Q: What does r2SCAN meta-GGA give for a substitutional Cl impurity at the O site next to an O monovacancy in cubic scandia [Ia-3] (ground-state configuration along the migration path) (remark: a rival form or path lies close; not checked against measurements)?
A: The V$_{rel}$ (q = +3, E$_{F}$ = VBM) is 13.5 Å^3 and the V$_{rel}$ (q = +3, E$_{F}$ = CBM) is 17.5 Å^3.

Task: estimate the r2SCAN meta-GGA result for a Ga atom (bonded to 4 O; 3.70 Å from the defect) at interstitial H (charge +1; as a hydroxyl; nearest metals Ga at 2.4 Å, In at 2.5 Å, Zn at 2.6 Å, In at 2.6 Å and Zn at 3.0 Å) in amorphous In-Ga-Zn-O (In:Ga:Zn = 2:1:1) (remark: not checked against measurements; a learned potential made the glass; without the cell's charged background, about 0.2 eV higher per unit of positive charge; with the core hole its sign may differ).
Answer: ΔE$_{B}$(Ga 1s, initial state) with respect to the pristine-film Ga average 0.05 eV and initial-state Ga 1s core-level shift (CLS) from the same atom's binding energy in the pristine structure -0.13 eV

Q: What does r²SCAN+rVV10//rev-vdW-DF2 give for the reaction Ru(dmpd)2* → Ru(dmpd)* + dmpd* on Ru(10-15) (dmpd: 2,4-dimethylpentadienyl) (remark: this method puts whole depositions too far uphill)?
A: The ΔE of reaction with adsorbates at infinite separation is -2.50 eV.

Q: What does ωB97X-D3(BJ) give for the reactant-complex minimum on the gas-phase potential energy surface for MoF$_{6}$ + Si(NH$_{2}$)$_{4}$ → Mo(NHSi(NH$_{2}$)$_{3}$)F$_{5}$ + HF (singlet; second reactant: a molecular model of an amino group; surface modeled: silicon nitride)?
A: The H-F internuclear distance for the bond formed in going from reactants to products is 2.27 Å and the Mayer bond order of the H–F bond formed in the reaction is 0.00.

Task: estimate the RPBE//rev-vdW-DF2 result for the reaction chain-C6* → CCCC* + C2* on Ni-terminated δ-Ni2Si(100) (axes b < a < c) (chain-C6: a chain of bare carbon atoms).
Answer: forward activation barrier from the adsorbed reactant 1.91 eV

Q: What does HSE06 on r²SCAN geometries give for the intrinsic stacking fault on (111) in ZnSe [F-43m] (with 10×10²⁰ free holes per cm³) (remark: not checked against measurements; the cell has little or no gap)?
A: The planar fault energy is 12.8 mJ/m².

Q: What does optB88-vdW//r²SCAN+rVV10 give for the reaction Hf(NMe2)4 → C8H23HfN4* + H* (by C-H scission, with the H going to the surface's O; Hf(NMe2)4 = tetrakis(dimethylamido)hafnium) on Mo(110) surface covered by half a monolayer of oxygen on triply coordinated sites in a (2×1) pattern (cell footprint 1.12 nm²) (remark: r2SCAN+rVV10 missed its lab check on barriers; crowded by its periodic images; other bonds change too; the adsorbed molecule has a nearly broken bond)?
A: The barrier height measured from the adsorbed state is 1.40 eV.

Q: What does r²SCAN-D4//ωB97X-D3(BJ) give for the gas-phase dissociative electron attachment e⁻ + Ir(MeCp)2 → Ir(MeCp)⁻ + MeCp (remark: not checked against measurements)?
A: The thermochemical reaction threshold ΔE(0 K) is 3.27 eV.

Task: estimate the ωB97M-V/C-PCM//B3LYP-D4 result for OH⁻-induced Si–O scission of Si(NHSiH$_{3}$)(OSiH$_{3}$)(OH)-OSiH$_{3}$ (SiON cluster model) in water (3 additional explicit water molecules, 1 M etchant, associative mechanism) (remark: this method missed its lab check).
Answer: Gibbs free energy of association of the separated reactants into the reactant complex at 25 °C -10.1 kJ mol⁻¹, free energy of TS1 (Si–O formation with H transfer) relative to the isolated reactants at 25 °C 33.6 kJ mol⁻¹, relative Gibbs energy of the intermediate adduct (25 °C, separated reactants taken as zero) -4.6 kJ mol⁻¹, ΔG‡(TS2) with respect to the separated reactants for Si–O bond scission at 25 °C 22.6 kJ mol⁻¹ and relative Gibbs energy of the post-reaction complex (25 °C, separated reactants as zero) -12.7 kJ mol⁻¹

Q: What does r2SCAN meta-GGA give for Ir on Hf's site in monoclinic HfO2 [P21/c] (net spin 0 μB at charge -5 and 1 μB at charge -6, in a metastable form at charge -5) (remark: the same atoms are lower as another defect; an unsure charge correction; one charge would lose its carrier to a band; such barriers missed their lab check, and real ones can be far lower)?
A: The E$_{b}$,n (classical, CC diagram, q = -5 before capture) is 0.49 eV.

Task: estimate the PBE0-D3(BJ)//ωB97X-D3(BJ) result for the homogeneous gas reaction of MoOF$_{4}$ with CO yielding MoF$_{4}$ and CO$_{2}$ by transfer of an oxygen atom (remark: the same calculation in ωB97M-V missed its lab check on activation energies; spin-contaminated; part of the path wasn't followed, so the barrier may be higher).
Answer: singlet TS enthalpy at 298 K with respect to the isolated reactants 165.2 kJ mol⁻¹

Task: estimate the PBE0-D3(BJ)//ωB97X-D3(BJ) result for the dissociative attachment process e + NiCl$_{2}$(PH$_{3}$) → Cl⁻ + NiCl(PH$_{3}$) in the gas phase (remark: not checked against measurements).
Answer: thermochemical reaction threshold ΔE(0 K) -0.56 eV